Calculated properties

Within PET-OMat-S (machine-learned potential), Y2ZrAs3 (space group I4/mmm) is found to have a Voigt–Reuss–Hill shear modulus of 52.27 GPa, an E_VRH of 130.5 GPa, an elastic stiffness c11 of 150.7 GPa, an elastic stiffness c12 of 82.98 GPa, an elastic stiffness c13 of 23.67 GPa and an elastic stiffness c33 of 216.0 GPa.
CaZrO3 (space group Cmcm) was studied in SevenNet-l3i5 (machine-learned potential), where its Voigt–Reuss–Hill shear modulus equals 58.57 GPa, its E_VRH equals 152.6 GPa, its ν_H equals 0.303, its aggregate compressional wave velocity V_P equals 6.731 km s⁻¹, its aggregate shear-wave velocity V_S equals 3.578 km s⁻¹ and its θ_D from the mean sound velocity equals 506.0 K. Measurements on CaZrO3 (Pnma) find a Young's modulus of 180 GPa (ceramic).